Calculated properties

* ZrCuAg2 [#139]: DFT-r2SCAN average DOS within approximately ±0.2 eV of the Fermi level 0.593 states/eV per atom, average band velocity magnitude at EF 3.989 10⁵ m/s, direction-averaged ωp 4.237 eV, Drude ħω_p (ab-plane component) 4.738 eV, intraband plasma energy for polarisation parallel to the c axis 2.995 eV, product of resistivity and electron mean free path, averaged over directions 13.37 10⁻¹⁶ Ω m²
* TaMo2Si6 [#21]: DFT-r2SCAN average DOS within approximately ±0.2 eV of the Fermi level 0.268 states/eV per atom
* CrB-type tungsten monoboride, uniaxial strain ε = +0.5% along [001]: TM average DOS within approximately ±0.2 eV of the Fermi level 0.392 states/eV per atom, average band velocity magnitude at EF 6.684 10⁵ m/s, ΔE vs. the undeformed cell 0.314 meV/atom, longitudinal stress in uniaxial tension (+) or compression (−) 2.097 GPa
* Zr3HfN2 [Amm2], on the lattice of Zr3TiN2: MS-PBEl average DOS within approximately ±0.2 eV of the Fermi level 0.468 states/eV per atom
* Y2ZrAs3 [#139]: DFT (LDA) average DOS within approximately ±0.2 eV of the Fermi level 0.285 states/eV per atom
* IrSnTe4 [#12], uniaxial strain ε = +4.5% along [001]: r2SCAN+SOC average DOS within approximately ±0.2 eV of the Fermi level 0.385 states/eV per atom
* CuAl5 [#47]: vdW-DF-cx average DOS within approximately ±0.2 eV of the Fermi level 0.343 states/eV per atom
* RhB [P63/mmc]: WC average DOS within approximately ±0.2 eV of the Fermi level 0.130 states/eV per atom